Computed values

According to LAK on r2SCAN geometries, an O atom (bonded to 1 In, 1 Ga and 2 Zn; to 2 In and 2 Zn without the defect; 3.49 Å from the defect) at an O vacancy (charge 0; the missing O was bonded to 1 In, 1 Ga and 2 Zn; nearest metals Ga at 1.5 Å, Zn at 1.8 Å, In at 2.3 Å, Zn at 2.6 Å and Ga at 3.4 Å) in a-InGaZnO4 (cooling rate 270 K/ps) (remark: such values missed their lab check; a learned potential made the glass; the structure isn't a minimum in HSE06; includes a lasting rearrangement of the glass; the sign means little, as η is near 1) has a nuclear quadrupole coupling constant C_Q of ¹⁷O of 1.73 MHz.

According to transition-state theory on HSE06-D3(BJ)//r2SCAN+rVV10, the reaction O-[C3H9Si]* + MoF6 → O-MoF5* + [C3H9Si]F at a full inhibitor layer of (dimethylamino)trimethylsilane (bound by SiMe3(NMe2) + H* → SiC3H9* + C2H7N; 2.7 per nm²), less one molecule per cell, on a-Al2O3 with a surface OH coverage of 7.2 per nm² (1.11 nm² periodic slab, gas held at 10 Pa) (remark: not checked against measurements; an unconfirmed saddle; one patch of a glass that a learned potential made; the slab has a lower form; with estimated vibrations) has a log10[k(400 °C)/s⁻¹] for the adsorbed precursor state reacting of 3.6.

At the CCSD(T)//PBE0-D3(BJ) level, the gas-phase reaction BH → B + H (remark: not checked against measurements) shows an enthalpy of bond dissociation at 298 K of 343.2 kJ/mol.

At the scalar-relativistic r2SCAN level, a free pair of neutral beryllium and hafnium atoms (lowest unrestricted SCF solution located) shows a ⟨S²⟩ value at R = 1.6 Å of 0.00, a ⟨S²⟩ value at R = 1.8 Å of 6.01, a ⟨S²⟩ value at R = 2 Å of 2.87 and a ⟨S²⟩ value at R = 2.2 Å of 2.77.